Calculated properties

[r²SCAN+D3(BJ)] 3R-GaSe, sheet, layer count 1: electron affinity = 3.49 eV [experiment: GaSe (phase not stated): electron affinity 3.35 eV]
[GGA-PBEsol] (010) VSn2 surface (Fddd), thickness t = 9.5 Å: DOS near EF (about ±0.2 eV) = 0.793 states/eV per atom
[GGA-PBE] (001) face-centered cubic Ni surface, thickness t = 8.7 Å: work function Φ = 4.93 eV [experiment: work function 5.22 eV ((001) face)]
[r²SCAN+D3(BJ)] Ga2TeS (R3m), sheet, 2-layer-thick film: cleaving energy = 0.30 J/m²